Computed values

We ran r2SCAN on TlTaWO6 (space group Ima2) and found that its rms displacement along one axis at 0 K (Tl) is 0.055 Å, its rms displacement along one axis at 0 K (Ta) is 0.029 Å, its rms displacement along one axis at 0 K (W) is 0.028 Å and its rms displacement along one axis at 0 K (O) is 0.057 Å. We ran r2SCAN on MnPdTiSe4 (space group Cm) and found that its highest phonon frequency is 299 cm-1, its mean phonon frequency is 143 cm-1, its Debye temperature of the mean phonon frequency is 274 K, its widest phonon gap is 14 cm-1, its zero point energy is 26.6 meV/atom and its isochoric specific heat at 298 K is 0.318 J/(g K). We ran r2SCAN on LiZnPS4 (lithium zinc thiophosphate) (space group I-4) and found that its electronic permittivity is 4.53, its ionic permittivity is 2.72, its refractive index is 2.13, its birefringence is 0.018, its reflectance below the gap is 0.130 and its electronic polarisability is 19.3 Å³ per formula unit. When Bi4GeS7 (space group Cm) is calculated with r2SCAN + spin-orbit coupling (remark: The undoped crystal's own electrons and holes change the coefficient by 10 μV/K or more up to 10¹⁹ per cm³ at 600 K and up to 10²⁰ at 900 K, and the second set's often at heavier doping and lower temperature too. Those values, of which some even have their sign reversed, hang on the gap, and on giving electrons and holes the same relaxation time. r2SCAN usually makes a gap too narrow. HSE06 gives these bands a gap of 0.56 eV), the undoped Seebeck coefficient (third, 300 K) is 46 μV/K, the undoped Seebeck coefficient (third, 600 K) is 136 μV/K and the undoped Seebeck coefficient (third, 900 K) is 140 μV/K. When valence-band holes in ordered BaSe0.2S0.8 (space group Immm) is calculated with r2SCAN + spin-orbit coupling, the Seebeck coefficient at 300 K (doping 1e+18 per cm³) is 608 μV/K, the Seebeck coefficient at 300 K (doping 1e+19 per cm³) is 412 μV/K, the Seebeck coefficient at 300 K (doping 1e+20 per cm³) is 231 μV/K and the Seebeck coefficient at 300 K (doping 1e+21 per cm³) is 79 μV/K. When n-type carriers in ordered Hg0.5Cd0.5Te (space group R3m) is calculated with HSE06 + spin-orbit coupling, the Seebeck coefficient at 900 K (doping 1e+18 per cm³) is -170 μV/K and the Seebeck coefficient at 900 K (doping 1e+19 per cm³) is -115 μV/K. We ran r2SCAN+U on SrLaNiRuO6 (space group Pc) (T = 300 K) and found that its median free path (heat carriers) is 60 nm, its median speed (heat carriers) is 3.1 km/s and its median lifetime (heat carriers) is 14 ps. We ran r2SCAN+rVV10 on Mn3Sb4(N2H4)2(OH)2S8 (space group P-1) and found that its vibrational free energy (50 K) is 139 meV/atom, its vibrational free energy (100 K) is 137 meV/atom, its vibrational free energy (200 K) is 125 meV/atom, its vibrational free energy (298 K) is 106 meV/atom, its vibrational free energy (600 K) is 18 meV/atom and its vibrational free energy (1000 K) is -145 meV/atom. We ran HSE06 + spin-orbit coupling on valence-band holes in ZnSnAs2 (zinc tin diarsenide) (space group P-4m2) and found that its highest power factor over relaxation time (300 K) is 6.9 ×10¹⁰ W/(m K² s), its highest power factor over relaxation time (600 K) is 25 ×10¹⁰ W/(m K² s) and its highest power factor over relaxation time (900 K) is 52 ×10¹⁰ W/(m K² s). When La3Pt4Zn4 (space group Immm) is calculated with r2SCAN, the percent change of axes for 1 percent of volume (a) is 0.20, the percent change of axes for 1 percent of volume (b) is 0.46 and the percent change of axes for 1 percent of volume (c) is 0.34. When K2ZnSb(SH)S3 (space group P-1) is calculated with r2SCAN, the static permittivity is 8.2. When SnGeTe2 (space group R3m) (at 300 K) is calculated with r2SCAN+rVV10, the median speed (heat carriers along the worst direction) is 0.66 km/s and the median lifetime (heat carriers along the worst direction) is 14 ps. We ran r2SCAN on Ca2AlRhO5 (space group Cmc2_1) (remark: signs depend on the cell's orientation) and found that its piezoelectric stress coefficient (e15) is 0.62 C/m², its piezoelectric stress coefficient (e24) is 0.09 C/m², its piezoelectric stress coefficient (e31) is 0.47 C/m², its piezoelectric stress coefficient (e32) is -0.12 C/m² and its piezoelectric stress coefficient (e33) is 1.71 C/m². We ran r2SCAN+rVV10 on ordered HfSe0.5S1.5 (space group P-3m1) and found that its rms displacement along one axis at 0 K (Hf) is 0.035 Å, its rms displacement along one axis at 0 K (Se) is 0.040 Å and its rms displacement along one axis at 0 K (S) is 0.049 Å. When valence-band holes in PbZrO3 (lead(II) zirconate) (space group Cm) is calculated with HSE06 + spin-orbit coupling, the Seebeck coefficient at 600 K (doping 1e+18 per cm³) is 610 μV/K, the Seebeck coefficient at 600 K (doping 1e+19 per cm³) is 414 μV/K, the Seebeck coefficient at 600 K (doping 1e+20 per cm³) is 234 μV/K and the Seebeck coefficient at 600 K (doping 1e+21 per cm³) is 103 μV/K. We ran r2SCAN on α-phosphorus(V) nitride (space group C2/c) (T = 600 K) and found that its lattice thermal conductivity is 4.7 W/(m K), its isotopically pure lattice thermal conductivity is 4.7 W/(m K), its lattice thermal conductivity in 100 nm grains is 4.3 W/(m K), its lattice thermal diffusivity is 1.7 mm²/s, its isochoric heat capacity is 2.69 MJ/(m³ K) and its heat capacity weighted anharmonic linewidth percent of frequency is 3.7.